Simulation summary

When TiRu2Al3 [Pm] is calculated with r²SCAN, the average Ru-site bond length (first coordination sphere) is 2.716 Å.